Calculated properties

CdGaAsS [R3m] by r2SCAN meta-GGA => Ga–S nearest-neighbor distance 2.33 Å, Ga–As nearest-neighbor distance 2.46 Å, Cd–S nearest-neighbor distance 2.56 Å
Sc2RhPt5 [Pbam] by r2SCAN meta-GGA => Sc–Pt nearest-neighbor distance 2.77 Å, Sc–Rh nearest-neighbor distance 2.78 Å, distance between nearest platinum atoms 2.79 Å